Formula  System  Functional  Remark  Result
C replacing O, plus added F, near the interface of an amorphous Al2O3 layer on amorphous InGaZnO4  6.3 Å from interface 2 on the amorphous InGaZnO4 side  HISS  one site in one model; the glass itself may hold the carrier; includes a wider rearrangement of the stack; its depth differs with its charge; the same calculation in HSE06 missed its lab check  (+5/+3) charge transition level above the a-InGaZnO4 VBM 2.77 eV
pristine monoclinic ZrO2(-111)  surface Zr atom (bonded to 6 O, and to F of the adsorbate; 1.4 Å below the adsorbate-free surface's top heavy atom; one of 2 alike) beside intact adsorbed SiF4, at a coverage of 0.75/nm²  HSE06 ΔSCF on r2SCAN+rVV10 geometries  its lab check passed, but had no case like this; at best metastable, as a reacted form is lower; less sure for a transition metal in a compound  ΔEB(Zr 3d5/2) relative to the substrate line 0.20 eV
fifth transition state in the aqueous cleavage of the Si-N bond of Si(OSiH3)2(NH2)-NHSiH3 (a cluster model of silicon oxynitride) by water (helped by NH3)  3 further explicit waters, etchant at 1 mol/L, associative path; at this point: Si-N breaks  ωB97M-V/SMD//B3LYP-D4  -  Si(central)–N(leaving) Wiberg index 0.25; charge of the central Si in Knizia's intrinsic atomic orbital scheme 1.82 e; IAO atomic charge on the departing N atom -0.95 e
amorphous multicomponent oxide with In, Ga and Zn cations in a mole ratio of 2:3:1  Ga atom (bonded to 5 O at 1.83 to 2.22 Å), sample 3, generated by quenching, no defect introduced  r2SCAN with semicore states  such values missed their lab check; a learned potential made the glass  ⁷¹Ga quadrupole coupling C_Q (eQV_zz/h) -19.9 MHz
β-Si3N4(0001) with 6.0 NH2 and 6.0 NH per nm²  reaction N-H* + AlMe2Cl → N-AlMe2* + HCl (first ligand exchange), 1.50 nm² cell  r2SCAN+rVV10  the saddle may be that of another motion  ΔZPE‡ relative to the adsorbed pre-reaction complex -0.12 eV; zero-point energy of the transition state relative to that of the isolated reactants -0.07 eV
P on In's site near the interface of Al2O3 on In-terminated InP(001)  0.9 Å into the InP from interface 1, the upper cation-terminated (001) face of InP against Al2O3, at a site bonded to 2 O + 2 P  HSE06 hybrid DFT  one site in one model  integrated spin density in charge state 0 0.00 μ_B; minimum bond length at the P atom (P–O bond), charge state 0 1.517 Å; IAO atomic charge of P for the defect in charge state 0 1.48 e
the reaction SiH4* → SiH3* + H* on Mo(321) precovered with 6.3 I per nm²  1.11 nm² cell  optB88-vdW//rev-vdW-DF2  not checked against measurements; an adsorbed state may be short-lived; it may split as it lands  reaction energy with each species adsorbed separately -1.00 eV
ferroelectric orthorhombic HfO2  tantalum at the hafnium position paired with zirconium at the hafnium position (Ta_Hf–Zr_Hf), charge 0, spin 1/2, about C1 symmetry, nucleus: Hf with 7 O at 2.04 to 2.24 Å, 3.5 Å from the atom with the most spin  DD-PBE0 on HSE06 geometries  the electron may be partly the host's own  Voronoi spin population of the atom 0.003 electrons